First-principles data

Within PET-OMat-S (machine-learned potential), ordered Mo0.5W0.5N [P-6m2, #187] ((0001) in-plane biaxial strain of +1%) is found to have a mean atomic volume of 10.4 A^3/atom.
Within r²SCAN, CaF2 [Fm-3m] (+2.25% shear strain between [001] and [110]) (remark: doubtful) is found to have a hole effective mass mh* harmonically averaged over directions of 1.986 mₑ.
Within r²SCAN, BaCdF4 [P4/mmm] (remark: doubtful) is found to have a hole effective mass mh* harmonically averaged over directions of 2.923 mₑ.
Within GGA-PBEsol, ZrTa [Pm-3m] is found to have a formation energy of 0.20 eV atom⁻¹.
Within optB88-vdW, Ta2W3Nb [Cmm2, #35] is found to have a calculated band-gap energy of 0.00 eV.
NaCrO2 [C2/m, #12] was studied in r2SCANh, where its largest single-site spin moment (m_max) equals 2.476 μB.
Within rev-vdW-DF2, PbSi4C2Ge3 [R3m] (-1.2% biaxial strain in the (0001) plane) is found to have an out-of-plane strain ε⊥ for the (0001) orientation of 0.395 %.
MnPdPtNi9 [P4mm, #99] was studied in MACE-MPA-0 (machine-learned potential), where its mean atomic volume equals 11.9 A^3/atom.